cubic AlTi7N8 (space group Fm-3m), (111) face, terminated by a half layer of Ti, with 4 N beneath
functional: DFT-r2SCAN
vacuum work function: 3.75 eV

orthorhombic La4Pd3Ga (space group Pmm2), (011) face, La-terminated, with Pd and Ga beneath
functional: DFT-r2SCAN
vacuum work function: 3.25 eV

cubic Sr8Al7 (space group P213), (100) face, Sr-terminated, with Sr and 2 Sr beneath
functional: DFT-r2SCAN
vacuum work function: 2.43 eV

tetragonal SrRu2P2 (space group I4/mmm), (001) face, terminated by a half layer of Sr, with P beneath
functional: DFT-r2SCAN
vacuum work function: 1.63 eV

rhombohedral Sb8S9 (space group R-3m), (0001) face, S-terminated, with Sb, S, Sb, S, S, Sb, S, Sb, S and S beneath
functional: r2SCAN+rVV10
vacuum work function: 5.29 eV

Sr2Ca3Ag2 (space group C2/m), (20-1) surface, ending in Sr over Ca
functional: DFT-r2SCAN
vacuum work function: 2.53 eV

rhombohedral Y2BiSb (space group R-3m), (0001) face, terminated by a half layer of Bi, with Y beneath
functional: r2SCAN+rVV10
vacuum work function: 4.89 eV

Mg4Ag3 (space group I4/mmm), (001) surface, ending in Mg over Ag
functional: DFT-r2SCAN
vacuum work function: 3.22 eV

Zr4Co3Rh (space group Pm), (012) surface, ending in CoRh over 2 Zr
functional: DFT-r2SCAN
vacuum work function: 4.01 eV

trigonal TiVInC (space group P-3m1), (10-11) face, terminated by a half layer of Ti, with a half layer of C, In, V, a half layer of Ti and C beneath
functional: DFT-r2SCAN
vacuum work function: 3.96 eV

Sc3ZrO (space group Cm), (110) surface, ending in half a plane of Sc over ScZr
functional: DFT-r2SCAN
vacuum work function: 3.34 eV

orthorhombic BaSrZn3 (space group Cmcm), (170) face, terminated by Zn (out of SrZn), with Ba (out of BaZn), Zn, Zn (out of BaZn), Zn (out of SrZn), Sr (out of SrZn) and BaZn beneath
functional: r2SCAN+rVV10
vacuum work function: 2.83 eV

cubic GaSi64 (space group P-43m), (100) face, terminated by 7 Si (out of 8 Si), with GaSi8, 8 Si and 8 Si beneath
functional: DFT-r2SCAN
vacuum work function: 5.01 eV

hexagonal CaCdSn (space group P-62m), (0001) face, Ca3Sn-terminated, with Cd3Sn2 beneath
functional: DFT-r2SCAN
vacuum work function: 2.91 eV

La3Cu2Sn2 (space group Immm), (001) surface, ending in La over Sn
functional: DFT-r2SCAN
vacuum work function: 2.53 eV

orthorhombic ErCoC2 (space group Amm2), (011) face, terminated by a half layer of Er, with C beneath
functional: DFT-r2SCAN
vacuum work function: 2.58 eV